DFT results

[DFT (r2SCAN)] Li₂Zn₂Mo₂O₉ in P3̄c1, (0001) face (remark: perhaps lowered by a distortion): surface energy = 0.58 J/m2
[r2SCAN+rVV10] Hf2Si3 in I-4m2, (103) surface: surface energy = 2.10 J/m2